Computed values

Crystal; System; Method; Remark; Segregation energy from a substitutional site in bulk CoAl (negative if bound) [eV]
Co on the Al site at the coincidence interface between CoAl(110) and Si-terminated 3C-SiC(111); substituting on the most open Al site, one antisite atom per 0.90 nm², matched at 8:11 surface cells, rotated by 12.4°, SiC strained by 3.1% and -3.3%; r2SCAN; "not checked against measurements; an idealized interface, with no sites tried inside the SiC; the host has moments that may be an artifact; the interface was relaxed in a higher electronic state"; -0.77